Simulation summary

Mg and Si co-doped wurtzite GaN (16.7% and 16.7% of cation sites, respectively) ((0001) film, 0% biaxial strain, one Ga32Mg8Si8N48 SQS) was studied in HSE06 on r2SCAN+rVV10 geometries (remark: this method missed its lab check), where its calculated E_g (counting any defect levels) equals 3.0 eV.
Sb:Hf0.5Zr0.5O2 in the antipolar Pbca phase, 18.8 cation% Sb, with compensating V_O on 4.69% of O sites (cell and ions relaxed to zero stress, single Hf13Zr13Sb6O61 SQS cell) was studied in HSE06 on r2SCAN+rVV10 geometries (remark: not checked against measurements; the antipolar phase is strongly distorted), where its calculated E_g (counting any defect levels) equals 3.0 eV.